formula & space group & system & functional & remark & result & experimental value \\
\hline
Ti$_{2}$MoPd & Fm$\bar{3}$m & neutral Mo antisite on the Pd site (Mo$_{\mathrm{Pd}}$), 32-atom cell & hybrid DFT (HSE06) & - & DOS within ~0.4 eV of E$_{F}$ 0.519 states/eV per atom & - \\
AgCu$_{6}$(110) & Immm & 8.4 Å film & EAM (force field) & - & γ$_{surf}$ 1.36 J/m2 & - \\
Ba$_{2}$GaSnAs(010) & P2$_{1}$/m & 6.9 Å film & WC & - & IP 2.98 eV & - \\
In4AlSb5 & I-4m2 & (100) surface, 6.9 Å film & HISS & - & E$_{vac}$ − E$_{CBM}$ 4.40 eV & - \\
AgInBi & F-43m & neutral Bi vacancy, 24-atom cell, from the pure elements & optB88-vdW & - & formation energy 0.42 eV & - \\
Sr$_{3}$In$_{4}$Ge$_{2}$(010) & C2/m & 6.9 Å film & DFT (r2SCAN) & - & work function 3.41 eV & - \\
BaAl$_{2}$S$_{2}$Se$_{2}$ & Cccm & - & DFT (PBEsol) & - & compression modulus 34 GPa & - \\
SrIr$_{2}$GaSn & P4/nmm & neutral C interstitial defect (C$_{\mathrm{i}}$), 30-atom cell, from the pure elements & r2SCAN+SOC & doubtful: it includes the strain energy of another functional's geometry & formation energy 1.87 eV & - \\
La8Pt2Se2Te3S & C2/m & - & DFT (PBEsol) & - & DOS within ~0.4 eV of E$_{F}$ 0.701 states/eV per atom; formation energy referenced to the Imma phases of La$_{4}$PtSeS$_{2}$ and La$_{4}$PtSeTe$_{2}$ 40.52 meV/atom & - \\
TaCu(101) & P4/nmm & 10.4 Å film & r2SCAN+SOC & - & work function 4.56 eV & - \\
Mn2CoGe & F-43m & - & PBEsol+DMFT & - & largest lasting magnetic moment of any d shell in the paramagnetic regime 3.316 μ_B; largest equal-time local magnetic moment of any d shell 3.520 μ_B & - \\
LiScI4 & C2/m & sheet, 2 layers & TM & - & IP 6.20 eV & - \\
Rb$_{2}$MgClBr$_{3}$(100) & Immm & 7.5 Å film & DFT (r2SCAN) & - & γ$_{surf}$ 0.22 J/m2 & - \\
Ga$_{7}$As$_{4}$Sb$_{3}$ & Cm & neutral Sb vacancy (V$_{\mathrm{Sb}}$) (site 3 of 3), 28-atom cell & r2SCAN-L & - & computed ε(lowest unoccupied) − ε(highest occupied) 0.000 eV & - \\
trititanium aluminide (Ti$_{3}$Al) & Pmmn & - & hybrid DFT (HSE06) & - & computed E$_{g}$ 0.00 eV & Ti3Al (P63/mmc): band gap = 0 eV (metallic, no gap) \\
YZr$_{2}$Zn(110) & P4mm & 7.0 Å film & PET-OMat-S (machine-learned potential) & - & γ$_{surf}$ 1.07 J/m2 & - \\
SbVS4 & C2/m & sheet, 2 layers & HSE03 & - & net magnetic moment μ 0.33 μB per atom & - \\
Pt$_{6}$Ge$_{3}$Si(010) & Amm2 & 5.2 Å film & DFT (PBEsol) & - & γ$_{surf}$ 1.36 J/m2 & - \\
WMoPt$_{4}$ & P4/mmm & - & EAM (force field) & - & G$_{VRH}$ 38.31 GPa; Young's modulus (Voigt–Reuss–Hill average) 108.0 GPa; elastic tensor component C$_{11}$ 261.0 GPa; elastic tensor component C$_{12}$ 144.6 GPa; elastic tensor component C$_{13}$ 187.1 GPa; elastic tensor component C$_{33}$ 218.8 GPa & - \\
Pb$_{4}$O$_{2}$SBr$_{2}$ & C2/m & two-dimensional crystal, 2 layers & rVV10 & - & m$_{e}$* 0.28 m₀ & - \\
SnPtGe & F$\bar{4}$3m & - & DFT (r2SCAN) & - & a-axis length 6.265 Å & - \\
Y$_{6}$P$_{5}$As(010) & C2/m & 11.9 Å film & DFT (r2SCAN) & - & work function 3.76 eV & - \\
Sc$_{2}$PdGa$_{3}$(10$\bar{1}$0) & P6$_{3}$/mmc & 4.6 Å film & SOGGA & - & DOS within ~0.2 eV of E$_{F}$ 1.016 states/eV per atom & - \\
calcite-type FeBO3 & R-3c & Co substituting for Fe, 1 in 8 & DFT (PBEsol) & - & computed ε(lowest unoccupied) − ε(highest occupied) 0.336 eV & - \\